Simulation summary

crystal, symmetry, case, functional, remark, result
Ta2CoNi3, R-3m, -, PBEsol, doubtful: the cell and its end members may not have kept one structure, "energy of mixing ΔE_mix (reference states: TaCo2 and TaNi2, both in space group Fd-3m) -5.154 meV per atom"
trigonal Al3N2Sb, P3m1, -, vdW-DF3-opt2, -, volume per atom 15.6 Å3/atom
Al2NP, P3m1, at 3 GPa, MACE-MPA-0 (machine-learned potential), -, volume per atom 14.9 Å3/atom
monoclinic Ag2PbGeS2Se2, C2, -, r2SCAN, -, compression modulus 36 GPa
trigonal intermetallic Pt2Cd, P-3m1, in the Pt2Ag lattice, HSE12, -, average DOS within approximately ±0.2 eV of the Fermi level 0.371 states/eV per atom; mean Fermi speed 9.545 10⁵ m/s
monoclinic potassium zinc lead oxide (K2ZnPbO4), P2/m, in the K2CdPbO4 lattice, LDA, -, calculated band gap 0.80 eV
tetragonal intermetallic Sr3CaLi2, P4/mmm, in the Sr3CaZn2 lattice, r2SCAN, -, average DOS within approximately ±0.2 eV of the Fermi level 0.991 states/eV per atom; Drude plasma energy ħω_p averaged over directions 3.579 eV; ab-plane unscreened plasma frequency 3.622 eV; free-carrier plasma energy in the c direction 3.491 eV; mean ρ0 × λ over crystal directions 17.16 10⁻¹⁶ Ω m²; in-plane ρ0 × λ (⊥ c) 17.17 10⁻¹⁶ Ω m²
trigonal intermetallic KLi5Bi2, P3m1, -, SG4, -, Hill-averaged shear modulus GH 12.13 GPa; Young's modulus E in the Hill approximation 29.69 GPa; C11 51.09 GPa; C12 12.03 GPa; C13 4.68 GPa; C33 26.69 GPa
orthorhombic intermetallic TiNb, Imma, -, LAK, -, volume per atom 18.6 Å3/atom
ThCr2Si2-type SrRh2As2, -, uniaxially strained by +1.2% along [001], r2SCAN, -, volume per atom 20.0 Å3/atom
tetragonal intermetallic SmIr2Sn2, I4/mmm, -, r2SCAN, -, lowest optical phonon frequency at Γ (imaginary shown as negative) 68.38 cm⁻¹
tetragonal Al4NAs2P, I-4, -, r2SCAN, doubtful, reciprocal of the direction-averaged inverse hole effective mass 1.207 m_0
rhombohedral Al2PSb, R3m, (10-10) plane strained biaxially by -1.5%, r2SCAN, -, c-axis length 19.97 angstrom; crystal density 3.538 g/cm^3; mean nearest-neighbour (NN) spacing 2.432 angstrom; minimum first-shell coordination distance d_min of P 2.351 angstrom; maximum first-shell P–neighbour separation r_max 2.473 angstrom; lattice strain Δd/d0 of the (10-10) planes 0.983 %
rhombohedral intermetallic Mg2NiAu3, R-3m, -, optB88-vdW, -, lowest optical phonon frequency at Γ (imaginary shown as negative) -51.30 cm⁻¹
rhombohedral intermetallic PbSn, R-3m, uniaxially strained by -1% along [1-100], r2SCAN+SOC, -, average DOS within approximately ±0.2 eV of the Fermi level 0.136 states/eV per atom
monoclinic Au2Al2Se3Te, C2, at 6 GPa, PBEsol, -, volume per atom 21.7 Å3/atom
Ba3Ca, Fm-3m, -, PBEsol, -, volume per atom 53.0 Å3/atom
Cd2Al2Se5, P-3m1, on the lattice of Mg2Al2Se5, rVV10, without LO-TO splitting, top zone-centre optical mode 452 cm⁻¹
Pb3Zn2Se5, R3m, -, DD-RSH-CAM, -, calculated direct band gap 1.361 eV
trigonal Hf2WS3Se3, P3m1, -, rVV10, -, compression modulus 40 GPa
Cs2RbInF6, Fm-3m, -, HSE06, -, calculated band gap 7.55 eV
hexagonal ScSe (scandium monoselenide), P-6m2, -, r2SCAN, -, phonon contribution to the basal-plane electrical resistivity at room temperature 72.66 μΩ·cm; ρph(300 K) along c 100.6 μΩ·cm; electron-phonon coupling constant λ 0.899; electronic mean free path ℓ at room temperature 1.611 nm
tetragonal intermetallic Ca3Zn2Ga, P4/mmm, (100) plane strained biaxially by -1%, WC, -, volume per atom 23.3 Å3/atom
Cu3AlS4, I-42m, +0.75% uniaxial strain along [001], PBEsol, -, volume per atom 17.5 Å3/atom
monoclinic ZrTaSn2S4Se4, C2/m, -, r2SCAN, doubtful: it includes the strain energy of another functional's geometry, "energy of mixing ΔE_mix (reference states: ZrSnS2Se2 and TaSnS2Se2, both in space group P-3m1) 1.610 meV per atom"
trigonal intermetallic YScPd2Ga2, P-3m1, -, HSE06, doubtful: it includes the strain energy of another functional's geometry, enthalpy of formation -1.01 eV per atom
tetragonal strontium calcium oxide (SrCaO2), P-4m2, -, MS-B86bl, -, "energy of mixing ΔE_mix (reference states: CaO and SrO, both in space group F-43m) 11.70 meV per atom"
Nb5Cr, Cmmm, -, r2SCAN-L, doubtful: it includes the strain energy of another functional's geometry, enthalpy of formation 0.07 eV per atom
orthorhombic strontium magnesium oxide (SrMg2O3), Immm, in the BaMg2O3 lattice, HSE06, -, calculated direct band gap 4.506 eV
cubic barium iron oxide (BaFeO3), Pm-3m, (001) plane strained biaxially by -0.75%, HSE06, -, calculated band gap 0.00 eV
triclinic GePb3SiC4Sn, P1, -, PBEsol, -, volume per atom 17.9 Å3/atom
MgSr2Zn, P4/mmm, -, HSE06, -, volume per atom 33.7 Å3/atom